| formula | symmetry | system | functional | remark | result |
|---|---|---|---|---|---|
| Mg4ZnSe5 | R3m | interstitial Mg | r2SCAN+rVV10 with HSE06 band edges | further charges may be stable | unpaired electron number in the q = +2 state 0.00; unpaired electron number in the q = +1 state 1 |
| triclinic SrY2Si3O10 | P-1 | substitutional vanadium on the Y site, site 2i at 0.34 0.24 0.69 | r2SCAN with HSE06 band edges | - | unpaired electron number in the q = +2 state 0.00; unpaired electron number in the q = +1 state 1; unpaired electron number in the q = 0 state 2; unpaired electron number in the q = -1 state 3 |